Calculated properties

We ran ωB97X-D3(BJ) on gaseous Zr(NMe2)3(SMe) (name: tris(dimethylamido)(methanethiolato)zirconium) and found that its shortest Zr–N bond length (central atom to ligand) is 2.017 Å, its maximum centre-to-ligand Zr–N distance is 2.028 Å, its internuclear separation R(Zr–S) is 2.484 Å, its narrowest N–Zr–N angle is 109 degrees, its largest angle subtended at Zr by two N atoms is 112 degrees and its smallest N–Zr–S bond angle is 107 degrees.
We ran r2SCAN meta-GGA on ZrN (#225) (in shear on (111) along [-1-12], other stresses relaxed) (remark: past the first instability in r2SCAN) and found that its shortest Zr–N bond length at peak stress among bonds present in the unstrained crystal is 2.23 Å and its d_max(Zr–N) at peak stress over pairs that are neighbors at zero strain is 2.55 Å.